MS1 predicts that A15 V$_3$Au (Pm-3n, no. 223) has a density of states within about 0.4 eV of the Fermi level of 1.280 states/eV per atom.